Task: estimate the r2SCAN+rVV10 result for an inhibitor layer of butylphosphonic acid (bound by BuPO3H2 → PC4H10O3* + H*) on bare (001) face of TiSi₂ in the C54 structure (Strukturbericht notation) (1.57 nm² supercell, coverage of 0.6 molecules/nm²) (remark: sensitive to the site; the slab has a lower form).
Answer: work function Φ 3.42 eV

Task: estimate the one-shot HSE06 on r2SCAN+rVV10 orbitals and geometries result for a free-standing (001) film of 6 cation layers cut from θ (C2/m) Al2O3 (indexed on a 11.8 × 2.9 × 5.6 Å cell, 2×1 cell, with 1 × (O replaced by 2 Cl) on each face per 34 Å² cell) (remark: not checked against measurements; the k-mesh can miss a band edge).
Answer: ionisation potential averaged over the two faces 9.40 eV, electron affinity referenced to the mean vacuum level of the two surfaces 3.23 eV and calculated energy band gap (counting any surface states) 6.17 eV

Q: What does transition-state theory on rev-vdW-DF2//r2SCAN+rVV10 give for the reaction [C5H7O2]* + MoCp2H2 → H* + [C5H7O2]MoH(C5H5)2* (MoCp2H2 = bis(cyclopentadienyl)dihydridomolybdenum) at a full inhibitor layer of acetylacetone (enol) (bound by Hacac → C5H7O2* + ½ H2; 3.4 per nm²), less one molecule per cell, on pristine TiN(100) (1.78 nm² slab cell, gas phase at 10 Pa) (remark: not checked against measurements; from a constrained structure, not a true saddle; the constraint may raise the top; with estimated vibrations)?
A: The log10 k_fwd (k_fwd in s⁻¹, adsorbed reactant) at 250 °C is -18.2.

Q: What does rev-vdW-DF2 give for an ordered monolayer of the sulfonic acid C10H5F17O3S (R-SO3H → RSO3* + ½ H2, R = 1H,1H,2H,2H-perfluorodecyl) on bare W(110) (2.83 molecules per nm², 1 per cell)?
A: The total number of gauche linkages in the tails is 0 per cell, the average number of molecule–surface bonds is 3 per molecule and the average adsorbate–substrate bond length d(O–W) is 2.26 Å.

Task: estimate the rev-vdW-DF2//r2SCAN+rVV10 result for the ligand transfer O* + SO2Cl2 → O-SO2Cl* + Cl*, which hands Cl to a top Ti atom (originally bonded to 5 O) on bare anatase TiO₂(101) (1.55 nm² surface cell) (remark: not checked against measurements).
Answer: ΔE_ads before reaction (negative if bound) -0.52 eV, ΔE_rxn (separated reactants → product) -1.24 eV and product energy relative to the isolated reactants, at the most favourable site found -1.54 eV

Q: What does PBEsol + a Boltzmann size-effect model give for V₂GaC MAX phase (Fuchs–Sondheimer p = 0, no grain-boundary scattering, averaged over orientations) (remark: not checked against measurements; its bulk resistivity comes from a calculation that missed its lab check)?
A: The thin-film resistivity at 295 K and 5 nm thickness is 33.1 μΩ cm, the thin-film resistivity at 295 K and 10 nm thickness is 26.7 μΩ cm, the thin-film resistivity at 295 K and 20 nm thickness is 23.4 μΩ cm and the thin-film resistivity at 295 K and 50 nm thickness is 21.5 μΩ cm.

Task: estimate the scalar-relativistic r2SCAN result for the Xe–Os pair (neutral atoms, isolated) (lowest-energy electronic solution found, vs. two non-interacting atoms) (remark: not checked against measurements; lacks spin-orbit coupling, which matters here).
Answer: E_int at R = 2 Å 4.830 eV, E_int at R = 2.2 Å 2.161 eV, E_int at R = 2.4 Å 0.938 eV, E_int at R = 2.6 Å 0.342 eV, E_int at R = 2.8 Å 0.090 eV and E_int at R = 3 Å -0.011 eV

Q: What does PBEsol on HSE06 geometries give for interstitial Ti in β-Si₃N₄ (defect charge 0, spin quantum number 1, point symmetry close to -1 (Ci)) (remark: this charge is never the stable one)?
A: The total net spin on nitrogen atoms is 0.33 electrons, the total net spin on silicon atoms is 0.17 electrons and the total net spin on titanium atoms is 1.50 electrons.

Task: estimate the r2SCAN on r2SCAN+rVV10 geometries result for a C atom (bonded to 3 F and C) of intact adsorbed CF3COOH on bare Si(100) p(2×2) surface with tilted dimers (adsorbate coverage of 0.85 per nm²) (remark: at best metastable, as a reacted form is lower; less sure, as electrons probably drifted into a level that the hole pulls down).
Answer: Bader charge on C in the core-hole state, including the charge of the hole 0.87 e and Bader electron gain ΔN of the adsorbate in response to core ionization (overestimates the transferred charge) 0.26

Q: What does transition-state theory with Eckart tunneling on ωB97M-V//ωB97X-D3(BJ) give for the gas-phase reaction Si(OCH3)3(CH2CH2CH3) + C6H5OH → Si(OCH3)2(OC6H5)(CH2CH2CH3) + CH3OH (second reactant: a molecular model of a phenolic hydroxyl; surface modeled: an oxidised carbon mask, or a resist) (remark: not checked against measurements)?
A: The log10 per-collision reaction probability (HPL, 100 °C) is -19.4, the log10 per-collision reaction probability (HPL, 200 °C) is -16.9, the log10 per-collision reaction probability (HPL, 300 °C) is -15.2 and the log10 per-collision reaction probability (HPL, 400 °C) is -14.1.

Q: What does r2SCAN-D4/SMD//B3LYP-D4 with 12 explicit outer waters give for the aqueous equilibrium [Ti(H2O)7]⁴⁺ ⇌ [Ti(OH)(H2O)5]³⁺ + H2O + H⁺ (remark: the same calculation in ωB97M-V/SMD missed its lab check; the method's mean absolute error on like measurements is 2.6 log units)?
A: The pKa value at 25 °C is -14.1.

Task: estimate the PBE0-D3(BJ)//ωB97X-D3(BJ) result for the reactant complex of the gas-phase protolysis Rh(acac)3 + CH3OH → Rh(CH3O)(acac)2 + Hacac (singlet; Hacac: acetylacetone (enol), acac: acetylacetonate) (remark: not checked against measurements).
Answer: enthalpy minus the summed enthalpies of the isolated reactants, all at 298 K -36.7 kJ/mol